First-principles data

Calculations on the (10-11) surface of Co2AgSn4 in R-3m (7.1 Å film) with DFT-LDA yield a calculated bandgap of 0.00 eV.

Calculations on D019 MoCo₃ in P6₃/mmc, hexagonal with r²SCAN+rVV10 yield a net spin magnetization integrated over the cell of 11.56 μ_B and a largest local spin magnetic moment μ_spin of 0.819 μ_B.

With DFT (PBEsol), we obtain for a neutral Va_Cu center (4-fold site) in Sr₂AgCu₃P₄ in P-4m2, tetragonal (vs. pure elements, 30 atoms/cell) a ΔEf of 0.72 eV.

Calculations on YCu₂Si₂ in Fmmm, orthorhombic with r2SCAN meta-GGA yield a B0 of 125 GPa.

Calculations on a (1 1 0)-oriented surface of ordered YTe₀.₅Se₀.₅ in P4mm, tetragonal (film thickness 14.5 Å) with HSE06 hybrid DFT yield a calculated bandgap of 0.00 eV.

With PET-OMat-S (machine-learned potential), we obtain for a (11-20)-oriented surface of Hf₂ZrN₂ in R3m, rhombohedral (film thickness 6.4 Å) an E_surf of 1.91 J m⁻².

Calculations on a two-dimensional crystal of Co₃NiO₈ in R-3m, rhombohedral (1-layer slab) with rVV10 yield a net spin moment of 0.25 μ_B/atom.

With HSE06 hybrid DFT, we obtain for a (10-10) film of FeCo4Pt (about 10 Å thick) a calculated bandgap of 0.00 eV.

With HSEsol, we obtain for Sc2AlSi2 in P4/mbm a calculated bandgap of 0.00 eV.

With PET-MAD-S 1.6 (machine-learned potential), we obtain for Sc2RuIr in Fm-3m a ΔHf of -0.91 eV per atom.

With DFT (PBEsol), we obtain for a neutral Va_Cu center (site 4 of 4) in SrCu₃ in C2/m, monoclinic (strontium-rich, 36 atoms/cell) a ΔEf of 0.89 eV.

Calculations on a neutral Co_Ni center (site 3 of 3) in Fe₂CoNi₅ in Pbam, orthorhombic (cell size N_atoms = 32) with vdW-DF-cx yield a DOS near EF (about ±0.4 eV) of 0.836 states/eV per atom, a spin polarization near EF of -50.20 %, a net spin magnetization integrated over the cell of 41.74 μ_B and a largest local spin magnetic moment μ_spin of 2.812 μ_B.

With r2SCAN meta-GGA, we obtain for Ti₇VMo₄Co₄ in Fd-3m, cubic (distant dopant pair) a DOS near EF (about ±0.4 eV) of 0.783 states/eV per atom.

With r²SCAN+D4, we obtain for a neutral Va_Al center in CuInAl₄O₈ in F-43m, cubic (cell size N_atoms = 28) a net spin magnetization integrated over the cell of 3 μ_B and a largest local spin magnetic moment μ_spin of 0.790 μ_B.

Calculations on InGa₃N₂Sb₂ in R3m, rhombohedral with PET-MAD-S 1.6 (machine-learned potential) yield an elastic tensor component C44 of 27.57 GPa, a Poisson's ratio from the Hill-averaged bulk and shear moduli of 0.358, a longitudinal acoustic velocity (polycrystalline average) of 4.115 km/s, a vt (polycrystal) of 1.935 km/s and an elastic-constant Debye temperature TD of 237.0 K.

With PET-OMat-S (machine-learned potential), we obtain for BaPdAg₂ in R-3m, rhombohedral a V/N of 27.0 Å³ per atom.

With rVV10, we obtain for a sheet of SnGeTe2 in Pmc21 (3 layers) a calculated minimum direct band gap of 0.420 eV.

With r2SCAN meta-GGA, we obtain for Au₃Ag₆In₂ in C2/m, monoclinic a shortest nearest-neighbor distance of 2.850 angstrom.

With HISS, we obtain for Ca₂Ir₂GaSi in P4mm, tetragonal a DOS near EF (about ±0.4 eV) of 0.313 states/eV per atom.

Calculations on MnCo₄Ru in Amm2, orthorhombic with DFT (PBEsol) (remark: doubtful) yield a mean bond length at the Co site for 12-fold coordination of 2.465 angstrom.

With SevenNet-l3i5 (machine-learned potential), we obtain for Ti2CoCu in P4mm (remark: doubtful: it relaxed to a cell whose proportions differ from the given one's by over 8%) a Voigt–Reuss–Hill shear modulus of 55.83 GPa, a VRH Young's modulus of 153.1 GPa, an elastic tensor component C11 of 234.3 GPa, an elastic tensor component C12 of 185.3 GPa, an elastic tensor component C13 of 167.6 GPa and an elastic tensor component C33 of 274.4 GPa.

With MACE-MPA-0 (machine-learned potential), we obtain for HfTi₃Pt₆Ni₆ in Fmm2, orthorhombic a vt (polycrystal) of 2.812 km/s and an elastic-constant Debye temperature TD of 388.3 K.

Calculations on a neutral Va_Se center in CdHg₃SeTe₃ in Amm2, orthorhombic (cell size N_atoms = 32) with HSE06 hybrid DFT yield a calculated widest DOS gap near the Fermi level EF of 0.728 eV and a calculated gap between the highest occupied and lowest unoccupied levels of 0.728 eV.

With vdW-DF2, we obtain for the (010) surface of EuCl2 in Pnma (8.8 Å film) a largest local spin magnetic moment μ_spin of 6.654 μ_B.

With DFT (PBEsol), we obtain for P substituting for S (site 1 of 8) in BeCdZn2S4 in Cm (1 in 16) (remark: doubtful) a net spin magnetization integrated over the cell of 0.109 μ_B and a largest local spin magnetic moment μ_spin of 0.032 μ_B.

Calculations on a two-dimensional crystal of Mo₃S₂SeTe₃ in Cm, monoclinic (1-layer slab) with HISS yield a calculated minimum direct band gap of 1.806 eV.

With r²SCAN+D4, we obtain for a (1 1 0)-oriented surface of ordered Ga₀.₂Al₀.₈N in I4/m, tetragonal (film thickness 13.7 Å) an ionization potential (IP) of 5.35 eV.

With MGGAC, we obtain for a (1 0 1)-oriented surface of Mn₂NiAl₃ in P4/mmm, tetragonal (film thickness 8.0 Å) a DOS near EF (about ±0.2 eV) of 0.499 states/eV per atom, a spin polarization near EF of -8.84 % and a largest local spin magnetic moment μ_spin of 4.009 μ_B.

Calculations on Ge substituting for Si in La2RhSi3 in P6/mmm (1 in 12) with DFT-LDA (remark: doubtful: it includes the strain energy of another functional's geometry) yield an energy of substitution of 0.08 eV.

With PET-OMAD-S (machine-learned potential), we obtain for Sc₃PdPt₂Sn₃ in P-62m, hexagonal (remark: doubtful: the cell and its end members may not have kept one structure) a ΔH_mix relative to ScPtSn (P-62m) and ScPdSn (P-62m) of -14.65 meV/atom.

With DFT (PBEsol), we obtain for a (0 1 0)-oriented surface of SiS₂ in Pna2₁, orthorhombic (film thickness 11.6 Å) an E_surf of 0.67 J m⁻².

With PET-OMAD-S (machine-learned potential), we obtain for SnHgS₂ in P-3m1, trigonal an elastic tensor component C44 of 3.69 GPa and a Poisson's ratio from the Hill-averaged bulk and shear moduli of 0.288.